{"formula": "La4Ni4Ge2AsP", "sg": "Imm2, No. 44", "xc": "r²SCAN", "ΔEf [eV/atom]": -1.01}
{"formula": "In2Ga2BAs5", "sg": "I-4m2, No. 119", "xc": "r²SCAN+D3(BJ)", "ΔEf [eV/atom]": -0.17}
{"formula": "CaMg2Ir", "sg": "Cmcm, No. 63", "xc": "rev-vdW-DF2", "remark": "doubtful: it includes the strain energy of another functional's geometry", "ΔEf [eV/atom]": -0.37}
{"formula": "SrAgCu", "sg": "P-6m2, No. 187", "xc": "PBEsol", "ΔEf [eV/atom]": -0.11}
{"formula": "Co3AgCu2", "sg": "P3m1, No. 156", "xc": "PET-OMat-S (machine-learned potential)", "ΔEf [eV/atom]": 0.22}
{"formula": "BaSr2CaS4", "sg": "Cmmm, No. 65", "xc": "PET-OMat-S (machine-learned potential)", "ΔEf [eV/atom]": -2.11}
{"formula": "Ti2Ni5Pd", "sg": "I4/mmm, No. 139", "xc": "MACE-MPA-0 (machine-learned potential)", "ΔEf [eV/atom]": -0.45}
{"formula": "Co2Ge", "sg": "Pnma, No. 62", "xc": "PBEsol", "ΔEf [eV/atom]": -0.21}
{"formula": "La3InGa", "sg": "Fmmm, No. 69", "xc": "LDA", "ΔEf [eV/atom]": -0.47}
{"formula": "Pb2HgSnTeSe3", "sg": "Pm, No. 6", "xc": "PBEsol", "ΔEf [eV/atom]": -0.36}
{"formula": "Au3Ag4In2", "sg": "C2/m, No. 12", "xc": "PBEsol", "ΔEf [eV/atom]": -0.12}
{"formula": "Nb6MoRu", "sg": "I4/mmm, No. 139", "xc": "HSE06", "remark": "doubtful: it includes the strain energy of another functional's geometry", "ΔEf [eV/atom]": -0.21}